Simulation summary

Task: estimate the SevenNet-0 (machine-learned potential) result for Co2NiIn (I4/mmm).
Answer: formation enthalpy 0.13 eV/atom

In the lab, unstrained HgTe (zincblende, F-43m) shows a bulk modulus of 42.3 GPa.
Task: estimate the GGA-PBEsol result for wurtzite mercury(II) telluride (at the lattice parameters of CdTe).
Answer: bulk elastic modulus 44 GPa

Q: What does r²SCAN give for Al3AsSb2 (Cc)?
A: The cell volume per atom is 27.1 Å³ per atom.

Task: estimate the r²SCAN+D3(BJ) result for a sheet of boron monoarsenide.
Answer: in-plane ⟨Y_2D⟩ 126.1 N/m

Q: What does SCAN give for Ir2Pd (I4/mmm) (uniaxial [001] strain of -1.5%)?
A: The cell volume per atom is 13.9 Å³ per atom.

Task: estimate the HSE06@PBE result for BaSrZr2O6 (Amm2).
Answer: theoretical direct band gap 5.472 eV

Q: What does MACE-MPA-0 (machine-learned potential) give for AgScSe2 (I41/amd)?
A: The formation enthalpy is -1.05 eV/atom.

Q: What does GGA-PBEsol give for antiperovskite Ca3SnO?
A: The G_Hill is 50.06 GPa, the Young's modulus (Voigt–Reuss–Hill average) is 117.4 GPa, the second-order elastic constant C11 is 118.6 GPa, the second-order elastic constant C12 is 30.42 GPa and the second-order elastic constant C44 is 54.50 GPa.